Calculated properties

In<sub>5</sub>N<sub>4</sub>P [R3m, rhombohedral], (11-20) surface plane, 3.6 Å film by r²SCAN => surface formation energy 0.87 J m-2
Hf2ZrRhAu2Al3 [Amm2], (010) surface, 5.8 Å film by MACE-MPA-0 (machine-learned potential) => surface formation energy 1.77 J m-2
Pt<sub>5</sub>Pd [P4/mmm, tetragonal], (110) surface plane, 7.8 Å film by MACE-MPA-0 (machine-learned potential) => surface formation energy 1.96 J m-2
AuHgS [C2/m], (001) surface, 12.9 Å film by GGA-PBEsol => surface formation energy 0.64 J m-2
Mg<sub>2</sub>Cd<sub>2</sub>HgTe<sub>5</sub> [Imm2, orthorhombic], (100) surface plane, 6.9 Å film by MS0 (remark: doubtful: it includes the strain energy of another functional's geometry) => surface formation energy 0.30 J m-2
SrTiF6 [Fm-3m], (110) surface, 9.1 Å film by r²SCAN => surface formation energy 0.54 J m-2
ScNbO<sub>4</sub> (scandium orthoniobate) [C2/m, monoclinic], (110) surface plane, 11.1 Å film by r²SCAN => surface formation energy 0.78 J m-2
MnB (manganese monoboride) [Cmcm, orthorhombic], (001) surface plane, 4.4 Å film by r²SCAN => surface formation energy 2.97 J m-2